DFT-LDA predicts that cinnabar CdTe (+2.4% (10-10) biaxial strain) has a calculated band gap of 0.0 eV. In the lab, unstrained CdTe (F-43m) shows a band gap of 1.45 eV (298 K).
DFT (PBEsol) predicts that KNa2POS3 (Cm) (+3% (001) biaxial strain) (remark: without LO-TO splitting) has a highest zone-center phonon of 999 cm⁻¹.